Calculated properties

RbPF6 in R-3, No. 148 by r²SCAN+D4 → m_e* 0.57 mₑ
rock-salt InN in Fm-3m, No. 225 by CHGNet 0.3.0 (machine-learned potential) → polycrystalline P-wave velocity 4.231 km s⁻¹, shear sound speed (polycrystalline) 2.063 km s⁻¹, Debye temperature derived from elastic moduli 291.9 K; vs measured: InN (P63mc): Debye temperature = 660 K (298 K)
NiAsS3 in C2/m, on the lattice of NiPS3 by rev-vdW-DF2 → DOS within ~0.2 eV of E_F 0.770 states/eV per atom
Ti2SnSiO8 in Pmmm by PBE → m_h* (harmonic average over directions) 1.934 mₑ
LiMg6GaO8 in P4/mmm, -1% uniaxial strain along [110] by vdW-DF-cx → calculated minimum direct band gap 2.812 eV
Ga3As2Sb in Imm2, on the lattice of In3As2Sb by PBEsol (remark: doubtful) → arithmetic mean of the Voigt and Reuss shear moduli 26.66 GPa, modulus of elasticity (Hill average) 54.36 GPa, ν_H 0.019, polycrystalline P-wave velocity 3.518 km s⁻¹, shear sound speed (polycrystalline) 2.463 km s⁻¹, Debye temperature derived from elastic moduli 255.5 K
TaNb3 in Pm-3n, No. 223, at the lattice parameters of TaMo3 by PBE → DOS within ~0.2 eV of E_F 1.286 states/eV per atom
TiFeCoNi in P4mm, No. 99, at the lattice parameters of TiFeCoPt by WC → net magnetic moment μ 0.86 μ_B/atom
NbWS3Se in C2/m, No. 12, -1.5% (100) biaxial strain by GFN1-xTB (tight binding) (remark: doubtful: the cells may differ in a second way, such as a distortion that only some of them made, so their differences needn't come from the stated change) → DOS within ~0.4 eV of E_F 0.533 states/eV per atom, energy difference ΔE with respect to the unstrained lattice 3.222 meV/atom
Ba2PbSnO6 in Fm-3m by PBE → frequency of the lowest Γ-point optical mode (negative values denote imaginary frequencies) -126.7 cm^-1
GdRhAg in Pnma, No. 62 by PBE+U → net magnetic moment μ 2.37 μ_B/atom
YGa4AlN6 in P3m1, No. 156 by PET-OMAD-S (machine-learned potential) → mean atomic volume 12.2 Å³ per atom